Calculated properties

Task: estimate the r2SCAN result for Sc4Ge3 (I-43d, No. 220).
Answer: net magnetic moment μ 0.00 μB per atom

Q: What does r2SCAN give for NaY2Al7C7 (P-6m2)?
A: The net magnetic moment μ is 0.00 μB per atom.